{"formula": "nickel indium tin oxide Ni2In3SnO8", "sg": "C2/m", "case": "double counting: following, bands: r2scan, kelvin: 600, wavelength: 5000", "xc": "r2SCAN+DMFT at 600 K with no U on the anions", "paramagnet's gap in DMFT's optics [eV]": 0.0, "reflectance at 5000 nm by DMFT [%]": 92, "absorption coefficient at 5000 nm by DMFT [per μm]": 26.2, "weight of the conductivity under 0.5 eV by DMFT, as a share of the bands' [%]": 91, "solar absorptance of a flat surface by DMFT [%]": 75, "daylight transmittance of a metal's 10 nm film by DMFT [%]": 90}
{"formula": "cobalt iron sulfide CoFe2S4", "sg": "Imma", "case": "double counting: fixed, bands: r2scan, kelvin: 600, wavelength: 5000", "xc": "r2SCAN+DMFT at 600 K with no U on the anions and a fixed double counting", "paramagnet's gap in DMFT's optics [eV]": 0.0, "reflectance at 5000 nm by DMFT [%]": 81, "absorption coefficient at 5000 nm by DMFT [per μm]": 23.2, "weight of the conductivity under 0.5 eV by DMFT, as a share of the bands' [%]": 60, "solar absorptance of a flat surface by DMFT [%]": 52, "daylight transmittance of a metal's 10 nm film by DMFT [%]": 35}